Calculated properties

Q: What does r2SCAN+U give for La₃Ti₂O₇ (space group Fmmm)?
A: The average net Bader charge per La atom is 1.97 e, the average net Bader charge per Ti atom is 1.99 e and the average net Bader charge per O atom is -1.41 e.